triclinic Ge4Se3S in P-1, I_{Se}, alloy with ordered site occupancy, 2i crystallographic site with 3 adjacent germanium atoms, 2.57 Å away on average
functional: DFT-HSE06
distance from the I atom to its nearest neighbour, Ge (charge +1): 2.83 Å
displacement of the I atom from the lattice site (charge +1): 0.02 Å
distance from the I atom to its nearest neighbour, Ge (charge -1): 2.95 Å
displacement of the I atom from the lattice site (charge -1): 0.11 Å